Computed values

1. Sn₂As₂Te₅ (P3̄m1): r2SCAN with spin-orbit coupling signed inversion gap at the r2SCAN level (positive if normal, negative if inverted) -0.06 eV
2. ordered CuGa₀.₅Al₀.₅Te₂ (I4̄): HSE06 p-type Fermi surface complexity factor calculated with the HSE06 hybrid functional 1.1, HSE06 hole effective mass along the lightest direction 0.38 m0, HSE06 hole effective mass along the heaviest direction 0.50 m0, smallest HSE06 direct gap between the top two valence bands near the band edge 0.00 eV, assured hole complexity factor calculated with the HSE06 hybrid functional 1.1, assured hole DOS mass m_dh calculated with the HSE06 hybrid functional 0.47 m0
3. AlY₃O₆ (Cmc2₁): r2SCAN+rVV10 average electron effective mass 0.91 m0
4. Ni₄TbAs₂ (P4₂/mnm): r²SCAN (remark: 4f moments left out) magnetization M 0.0 μ_B/atom
5. ordered Cd₀.₈Zn₀.₂S (R3m): HSE06 p-type Fermi surface complexity factor calculated with the HSE06 hybrid functional 1.1, HSE06 hole effective mass along the lightest direction 0.84 m0, HSE06 hole effective mass along the heaviest direction 3.62 m0, smallest HSE06 direct gap between the top two valence bands near the band edge 0.04 eV, assured hole complexity factor calculated with the HSE06 hybrid functional 1.1, assured hole DOS mass m_dh calculated with the HSE06 hybrid functional 1.21 m0
6. V₃In₁₂CuO₂₈ (P1): r²SCAN ρ 6.54 g cm⁻³, atomization energy per atom 4.68 eV/atom
7. LiPbInO4 (Imma), (011) surface: r2SCAN+rVV10 specific surface energy 1.3 J/m²
8. RuBe3 (I4/mmm), (100) surface: r²SCAN specific surface energy 2.7 J/m²
9. WHo₂O₆ (P2/c): HSE06 (remark: 4f levels left out) calculated band gap E_g 4.8 eV
10. IrW₁₅C₁₆ (Fmm2), compare: mixture: LDA LDA equilibrium volume 10.10 Å³/atom, LDA-calculated formation enthalpy ΔH_f at 0 K -0.187 eV/atom
11. Sr2CaWO6 (P21/c): HSE06 E_form -2.8 eV/atom
12. GeV₃O₉ (P4/ncc): r2SCAN+U ρ 3.37 g cm⁻³, formation energy with respect to competing phases 35 meV/atom
13. Pb₂Cu₂Ca₃P₄ (P3̄m1): vdW-DF3-opt2 ρ 5.35 g cm⁻³, formation energy with respect to competing phases 0 meV/atom, DOS at the Fermi level 0.09 per eV per atom
14. Cd₃Hg₈CuTe₁₂ (P1), (100) slab: r2SCAN+rVV10 specific surface energy 0.3 J/m²
15. ordered BaZr₀.₇₅Ti₀.₂₅O₃ (I4mm), neutral oxygen monovacancy, O-rich limit: r²SCAN formation energy E_f 6.1 eV
16. bismuth diselenide (C2/m), neutral selenium monovacancy, Se-rich limit: HSE06+D3 formation energy E_f 0.9 eV